First-principles data

Ba2K2Pt3 (No. 199)
functional: HSE06
calculated bandgap: 1.44 eV

AsO4Tl3 (No. 121)
functional: r2SCANh
calculated bandgap: 1.34 eV

Rb2WS4 (P21/m)
functional: HSE06
calculated bandgap: 3.03 eV

AgPdMoCl6 (P21212)
functional: r2SCAN+U+rVV10
calculated bandgap: 0.61 eV

BaF4Li2 (No. 3)
functional: HSE06
calculated bandgap: 9.02 eV

GaH2Rb (No. 62)
functional: DD-RSH-CAM with spin-orbit coupling
calculated bandgap: 2.71 eV

ErSbSc (No. 129)
functional: PBE
remark: 4f levels left out
calculated bandgap: 0.00 eV

PdSc2O2S2 (C2/m)
functional: r2SCAN
calculated bandgap: 0.82 eV

Ga4H3P5 (No. 1)
functional: HSE06
calculated bandgap: 2.40 eV

Ba2LuNbO6 (No. 87)
functional: r2SCANh
calculated bandgap: 4.41 eV

HNTh (No. 62)
functional: r2SCANh
calculated bandgap: 3.17 eV

La2TiO5 (Pnma)
functional: DD-r2SCANH with spin-orbit coupling
calculated bandgap: 6.07 eV